| Crystal | Space group | System | Functional | Remark | Result |
|---|---|---|---|---|---|
| polar orthorhombic (Pca21) HfO2 with Sn on 12.5% of the cation sites | - | stress-free, one quasi-random Hf28Sn4O64 cell, single domain, axis 1 the long one and 3 along the polarization as counted from fluorite | r2SCAN+rVV10 | - | clamped-ion piezoelectric constant e33 0.58 C/m²; internal-strain part of the piezoelectric constant e33 -2.49 C/m²; clamped-ion elastic constant C33 451 GPa |
| an extra Cu atom in organosilicate glass (SiCOH) with one methyl group to three Si | - | mean over cells' lowest sites | DD-PBE0 on r2SCAN geometries | not checked against measurements; the glass is a bond-switching model | transition level above valence band (+2/+1) 2.74 eV; transition level above valence band (+1/-1) 6.96 eV |
| SiH2I2(ads) → SiH2I(ads) + I(ads) on the Cu(111) surface | - | - | rev-vdW-DF2 | this method missed its lab check; an adsorbate has partly split; it probably has a faster way to split | activation barrier from the adsorbed reactant 0.03 eV |
| zirconium disilicide (ZrSi2) | Cmcm, no. 63 | (111) facet, outer planes as cut: Si/Zr/Zr/Si at depths of 0.0/0.1/0.9/1.0 Å, axes: 3.7 × 14.8 × 3.7 Å | r2SCAN+rVV10//rev-vdW-DF2 | not checked against measurements | surface energy (at mid-range chemical potentials) 1.9 J/m2 |
| Ti(CH3)Cl3 + SiH4 → Ti(SiH3)(CH3)Cl2 + HCl (silylation, gas phase) | - | - | ωB97X-D3(BJ) | - | Ti-Si distance (new bond in the first product) 2.53 Å; Ti-Si Mayer bond order (new bond in the first product) 0.95; Hirshfeld charge on the Ti in the first product 0.40 e; H-Cl distance (new bond in the second product) 1.28 Å; H-Cl Mayer bond order (new bond in the second product) 0.99 |
| LaF3(s) | P-3c1 | etch reaction LaF3(s) + 3 CH3OH(g) → La(OCH3)3(g) + 3 HF(g) | rev-vdW-DF2//r2SCAN+rVV10 | only r2SCAN+rVV10 has a lab check's verdict | overall reaction energy per atom removed 5.81 eV |
| amorphous SiO2 with 4.1 F per nm² | - | etch step (*O)SiF3 + HF(g) + NH3(g) → *OH + NH3(g) + SiF4(g) (HF breaking the last Si-O back bond, with NH3 as the proton's relay; once the site has reacted with 1 HF), at the Si that starts bonded to F at 1.56, F at 1.57, F at 1.57 and O at 1.61 Å, whose 1.61 Å bond breaks, 1.45 nm² cell | HSE06-D3(BJ)//r2SCAN+rVV10 | one edge is a state of the slab's back; one patch of a glass that a learned potential made; one site of one small amorphous model; the surface is metastable, as it has a lower form | theoretical gap of the thin slab with its surface states (before the step) 7.63 eV; highest occupied level of the slab (before the step, relative to vacuum) -9.85 eV; lowest unoccupied level of the slab (before the step, relative to vacuum) -2.22 eV; theoretical gap of the thin slab with its surface states (after the step, with any gaseous product gone) 7.54 eV; highest occupied level of the slab (after the step, with any gaseous product gone, relative to vacuum) -9.30 eV; lowest unoccupied level of the slab (after the step, with any gaseous product gone, relative to vacuum) -1.76 eV |
| N2O(ads) → N2(ads) + O(ads) on the Ni(111) surface | - | - | r2SCAN+rVV10//rev-vdW-DF2 | the same calculation in rev-vdW-DF2 missed its lab check | activation barrier from the adsorbed reactant 0.01 eV; energy of the transition state relative to the gas-phase reactant -0.95 eV |
| HfCp(NMe2)3 adsorbed on a free monolayer of MoS2, with one top S in 16 missing | - | coverage 0.72 per nm², intact | RPBE-D3//r2SCAN+rVV10 | not checked against measurements; the gap nearly closes, so it's sensitive to the cell and method | adsorption energy (negative if bound) -0.94 eV |
| Ni4YSi | Cmmm, no. 65 | with the a axis shorter than b | TASK | not checked against measurements | ballistic conductance per area (across the (111) plane) 0.660 ×10¹⁵ S/m²; ballistic conductance per area (mean over all planes) 0.668 ×10¹⁵ S/m² |
| two-atom system of uncharged F and K in free space | - | lowest electronic state found, relative to the separate atoms | scalar-relativistic ωB97M-V | not checked against measurements | interaction energy (0.9 Å apart) 50.36 eV; interaction energy (1 Å apart) 31.47 eV; interaction energy (1.1 Å apart) 20.23 eV; interaction energy (1.2 Å apart) 12.85 eV; interaction energy (1.3 Å apart) 7.465 eV; interaction energy (1.4 Å apart) 3.395 eV |
| IGZO (InGaZnO4) | P2/m, no. 10 | V_{O}-Sn_{In}, with its cations ordered, on the In site with 6 O neighbours at a mean 2.19 Å and the O site with 1 Ga + 3 In neighbours at a mean 2.15 Å, net spin 0 μB at charge +3 and 1 μB at charge +2, in a metastable form at charge +2 | HISS + one-dimensional multiphonon theory with HSE06 coupling | one charge is never the lowest (negative U); the pair isn't bound at some charges; one vibration describes it poorly; from an extrapolated curve; near or past the s-wave limit, so it only shows fast capture; such values missed their lab check badly, and real capture can be far faster | direct multiphonon capture cross-section at 300 K (electron capture at charge +3) 1.8e-11 cm² |